{"formula": "4H-SiC", "sg": "P63mc", "case": "Mg on Si's site next to a vacancy of C, 4H polytype, charge +1, spin 1/2, on the hexagonal site of Si and the quasi-cubic site of C, about C1 symmetry, nucleus: C with 3 Si at 1.85 to 1.86 Å and 1 Mg at 2.21 Å, with the most spin", "xc": "PBEsol on HSE06 geometries", "isotropic ¹³C hyperfine coupling a [MHz]": 25.8, "axial ¹³C hyperfine coupling b (A∥ = a + 2b) [MHz]": 33.3, "net spin on the atom (in its Voronoi cell) [electrons]": 0.358}